{"formula": "SrCa2Pt2Zn2P4", "sg": "P-3m1", "xc": "r2SCAN meta-GGA", "ratio of the middle to the lowest plasma frequency": 15.9}
{"formula": "Th2NiTe6", "sg": "Pm", "xc": "r2SCAN meta-GGA", "ratio of the middle to the lowest plasma frequency": 4.0}